Calculated properties

- Lu3Se2SI3 (space group No. 59): PBE total magnetic moment per atom 0.00 Bohr magnetons per atom
- NaCuZr2S5 (space group No. 12): HSE06 calculated band gap 1.39 eV
- Fe2Ir2H (space group I4/mmm): r²SCAN calculated band gap 0.00 eV
- TaV4Mn5 (space group No. 139): r²SCAN ρ_calc 8.09 g/cc, energy above the convex hull of competing phases 50 meV/atom, atomization energy per atom 4.43 eV per atom, electronic density of states at the Fermi level N(EF) 0.55 per eV per atom
- Ca5Ir9Si4 (space group No. 166): r²SCAN formation energy per atom -0.77 eV per atom
- Mn4AsBr5 (space group No. 12): r2SCAN+U+rVV10 ρ_calc 4.71 g/cc, energy above the convex hull of competing phases -34 meV/atom
- RaIn2Po4 (space group No. 97), temperature: 300: Boltzmann equation in r2SCAN orientation-averaged phonon thermal conductivity at 300 K from r²SCAN Boltzmann transport calculations 0.73 W/m·K, κ_lat along the lowest-conductivity axis (T = 300 K, BTE, r²SCAN) 0.49 W/m·K, lattice thermal conductivity anisotropy ratio κ_max/κ_min at 300 K (BTE, r2SCAN) 2.43, r2SCAN Boltzmann-equation mean phonon linewidth relative to frequency at 300 K 2.3 %, off-diagonal share of the lattice thermal conductivity at 300 K from r2SCAN Boltzmann transport 7 %
- W2MoO6 (space group P42/mnm), transition: Curie: PBE+U linear response, Monte Carlo Curie temperature from linear response 327 K
- Mg4CdZnN4 (space group No. 24): r²SCAN total magnetic moment per atom 0.00 Bohr magnetons per atom
- Lu4Cd3O9 (space group No. 12): HSE06 calculated minimum direct band gap 3.69 eV
- CsLa2CuSe6 (space group No. 12): HSE06 calculated band gap 1.43 eV
- CsV2HS2 (space group No. 123), element: V: PBEsol+U+V (U and V by linear response) highest PBEsol+U+V on-site magnetic moment 1.96 μ_B